Simulation summary

formula; symmetry; system; functional; result
Hf2Ti4C3N3; P1; F-on-C substitution (site 3 of 3), site fraction 1/6; DFT-PBEsol; average DOS within approximately ±0.4 eV of the Fermi level 0.354 states/eV per atom
silver nitrate; R3c; neutral missing Ag atom, 40-atom host supercell; DFT-PBE; "mean outward relaxation of the nearest neighbours around the defect 0.118 angstrom; max. displacement of host atoms 0.259 angstrom"